Calculated properties

- Co (Fm-3m), B step (close-packed, with a triangular microfacet) on the (111) surface, unreconstructed, one layer high, from the vicinal (553) surface with terraces 9.2 Å wide, for the Co atom with 7 neighbours within 2.94 Å: DFT-PBEsol outward displacement from the bulk position normal to the vicinal surface -0.11 Å, mean bond strain with respect to the bulk crystal -2.2 %, occupied d-band center relative to the Fermi level -2.00 eV, atomic moment μat 1.80 μB